Simulation summary

[harmonic transition-state theory on rev-vdW-DF2] the reaction CNH* → NH* + C* on Mo(110) (remark: this method missed its lab check on barriers): log10(k1/s⁻¹), forward step, T = 200 °C = 3.3, log10(k1/s⁻¹), forward step, T = 300 °C = 5.0, log10(k1/s⁻¹), forward step, T = 400 °C = 6.2, common logarithm of the rate constant of the back reaction in s⁻¹ per site, at 300 °C and unit coverages = -4.7
[harmonic transition-state theory on rev-vdW-DF2] cyclo[C(C(C)(CH2))CCHC(CH2)CHCH]* + O* → cyclo[C(C(C)(CH2))CCC(CH2)CHCH]* + OH* on Ru(10-15) (remark: this method missed its lab check on barriers; a lower minimum lies just before the saddle): log10 of the forward reaction rate per site in s⁻¹ at unit coverages and 200 °C = -0.9, log10 of the forward reaction rate per site in s⁻¹ at unit coverages and 300 °C = 1.6, log10 of the forward reaction rate per site in s⁻¹ at unit coverages and 400 °C = 3.4
[harmonic transition-state theory on r2SCAN+rVV10//rev-vdW-DF2] acac ligand detachment from Rh(acac)3* to give Rh(acac)2* + acac* on Rh(111) with H preadsorbed at 7.6 × 10¹⁴ atoms/cm², 1.57 nm² cell, acac: acetylacetonate (remark: the same calculation in rev-vdW-DF2 missed its lab check on clean surfaces' barriers; the energy of spin polarization is rev-vdW-DF2's; no saddle, and the path may rise further; the slab's lower magnetic state isn't used; may be too fast, as any rise to the separated fragments isn't counted): log10(k1/s⁻¹), forward step, T = 200 °C = -2.1, log10(k1/s⁻¹), forward step, T = 300 °C = 0.6, log10(k1/s⁻¹), forward step, T = 400 °C = 2.5